Calculated properties

Compound; Symmetry; System; Method; Result
CuGa2AsS2; #119; -2% uniaxial deformation along [100]; GGA-PBEsol; cell volume per atom 19.5 Å³ per atom
ZrTiS6; #6; +5.4% [010]/[001] shear strain; LDA; computed E_gap 0.49 eV